Simulation summary

| crystal | space group | theory | formation energy [eV per atom] | experimental value |
|---|---|---|---|---|
| Sc7Ru6Cl2 | I4/mmm | r2SCAN+rVV10 | -0.86 | - |
| Rb2MoSe4 | P2_1/m | r2SCAN+rVV10 | -0.97 | - |
| Mg2NF | I41/amd | r2SCAN meta-GGA | -2.02 | - |
| MgZnGe2O6 | R3 | HSE06 hybrid DFT | -1.93 | - |
| IrZnGa2 | Fm-3m | r2SCAN meta-GGA | -0.06 | - |
| PtZnGe | Pnma | r2SCAN meta-GGA | -0.34 | - |
| Y2TiSiO7 | Cm | r2SCAN meta-GGA | -3.55 | - |
| stishovite (SiO2) | P4_2/mnm | r2SCAN+D4 | -2.94 | formation enthalpy -874.4 kJ/mol (stishovite, 298 K) |
| NaTlO | Pnma | r2SCAN meta-GGA | -1.05 | - |
| RhPdCuGa | F-43m | DFT (PBEsol) | -0.47 | - |
| NiGa2Se2 | R3m | r2SCAN meta-GGA | -0.38 | - |
| CeIrSi2 | Cmcm | r2SCAN meta-GGA | -1.00 | - |